L12 Pt<sub>3</sub>Sn
functional: WC
mean density of states in a window of roughly ±0.4 eV centred on E<sub>F</sub>: 0.347 states/eV per atom

monoclinic V<sub>3</sub>Mo<sub>3</sub>B<sub>4</sub> in C2, Nb substituting for vanadium (Nb<sub>V</sub>) (6-fold site), 1 in 9
functional: LDA
mean density of states in a window of roughly ±0.4 eV centred on E<sub>F</sub>: 0.473 states/eV per atom

Cu4SiGeTe6 in Cm
functional: BEEF-vdW
mean density of states in a window of roughly ±0.4 eV centred on E<sub>F</sub>: 0.278 states/eV per atom
ΔH<sub>mix</sub> relative to Cu<sub>2</sub>GeTe<sub>3</sub> (Imm2) and Cu<sub>2</sub>SiTe<sub>3</sub> (Imm2): -1.383 meV per atom

orthorhombic CaMn<sub>4</sub>Al<sub>8</sub> in Immm
functional: HSE06
remark: not the ground state; doubtful
mean density of states in a window of roughly ±0.4 eV centred on E<sub>F</sub>: 0.369 states/eV per atom

tetragonal YMnRuC<sub>2</sub> in I-4m2, Fe substituting for Ru (Fe<sub>Ru</sub>), 1 in 5
functional: SOGGA
mean density of states in a window of roughly ±0.4 eV centred on E<sub>F</sub>: 0.644 states/eV per atom
degree of spin polarisation around E<sub>F</sub>: -12.61 %
largest local magnetic moment (spin contribution): 0.995 Bohr magnetons

tetragonal LaRuCoB<sub>2</sub> in I-4m2
functional: rSCAN
mean density of states in a window of roughly ±0.4 eV centred on E<sub>F</sub>: 0.420 states/eV per atom

Hf3Cu4Si4 in C2/m, As substituting for Si (3-fold site), 1 in 12
functional: HSE12s
mean density of states in a window of roughly ±0.4 eV centred on E<sub>F</sub>: 0.323 states/eV per atom

orthorhombic CaYZn<sub>4</sub> in Immm, neutral missing Ca atom (v<sub>Ca</sub>), 24-atom cell
functional: PBEsol
mean density of states in a window of roughly ±0.4 eV centred on E<sub>F</sub>: 0.652 states/eV per atom

L21 HfNi<sub>2</sub>Sn, W substituting for Hf (W<sub>Hf</sub>), 1 in 8
functional: PBEsol
mean density of states in a window of roughly ±0.4 eV centred on E<sub>F</sub>: 0.487 states/eV per atom

trigonal Hf<sub>2</sub>ZrC<sub>3</sub> in P-3m1, Nb substituting for Zr (Nb<sub>Zr</sub>), 25% Nb
functional: LDA
mean density of states in a window of roughly ±0.4 eV centred on E<sub>F</sub>: 0.189 states/eV per atom

orthorhombic RuPd<sub>2</sub>Ni<sub>3</sub>GeSi<sub>2</sub> in Amm2
functional: HSE06
mean density of states in a window of roughly ±0.4 eV centred on E<sub>F</sub>: 0.310 states/eV per atom

RuPt in P4/nmm, neutral Ru vacancy, 36-atom cell
functional: r2SCAN
mean density of states in a window of roughly ±0.4 eV centred on E<sub>F</sub>: 0.970 states/eV per atom

tetragonal HfNiAl<sub>5</sub> in P4/mmm
functional: HISS
mean density of states in a window of roughly ±0.4 eV centred on E<sub>F</sub>: 0.279 states/eV per atom

Ca5Ge3 in I4/mcm, Pb substituting for Ge (8-fold site), 1 in 12
functional: r2SCAN
mean density of states in a window of roughly ±0.4 eV centred on E<sub>F</sub>: 0.453 states/eV per atom

GaB2As2Sb in Cm
functional: LDA
mean density of states in a window of roughly ±0.4 eV centred on E<sub>F</sub>: 0.116 states/eV per atom

Ni3Si in I4/mmm
functional: HISS
mean density of states in a window of roughly ±0.4 eV centred on E<sub>F</sub>: 0.479 states/eV per atom

orthorhombic FeB<sub>4</sub>, C substituting for B (C<sub>B</sub>) (6-fold site), 1 in 32
functional: HSE06
mean density of states in a window of roughly ±0.4 eV centred on E<sub>F</sub>: 0.093 states/eV per atom

orthorhombic Ru<sub>2</sub>PtCuAl<sub>2</sub> in Cmmm, neutral missing Al atom (v<sub>Al</sub>), 24-atom cell
functional: HSE06
mean density of states in a window of roughly ±0.4 eV centred on E<sub>F</sub>: 0.612 states/eV per atom

monoclinic LaYFe<sub>2</sub>CSi<sub>2</sub> in Cm
functional: HISS
mean density of states in a window of roughly ±0.4 eV centred on E<sub>F</sub>: 0.265 states/eV per atom
ΔH<sub>mix</sub> relative to Y<sub>2</sub>Fe<sub>2</sub>CSi<sub>2</sub> (C2/m) and La<sub>2</sub>Fe<sub>2</sub>CSi<sub>2</sub> (C2/m): 29.60 meV per atom

4Ha-NbSe<sub>2</sub>, Cl substituting for Se (Cl<sub>Se</sub>) (site 1 of 4), 1 in 24
functional: r2SCAN+D3(BJ)
mean density of states in a window of roughly ±0.4 eV centred on E<sub>F</sub>: 0.705 states/eV per atom

orthorhombic ZrTa<sub>2</sub>N<sub>4</sub> in Cmcm
functional: PBEsol
mean density of states in a window of roughly ±0.4 eV centred on E<sub>F</sub>: 0.375 states/eV per atom

cubic Y<sub>4</sub>Ir<sub>7</sub>Ge<sub>6</sub> in Im-3m, neutral missing Ge atom (v<sub>Ge</sub>), 34-atom cell
functional: PBEsol
mean density of states in a window of roughly ±0.4 eV centred on E<sub>F</sub>: 0.475 states/eV per atom

monoclinic SrLa<sub>2</sub>AlO in P2/m
functional: r2SCAN+D4
mean density of states in a window of roughly ±0.4 eV centred on E<sub>F</sub>: 0.482 states/eV per atom

cubic LaScZn<sub>4</sub> in F-43m
functional: r2SCAN
mean density of states in a window of roughly ±0.4 eV centred on E<sub>F</sub>: 0.611 states/eV per atom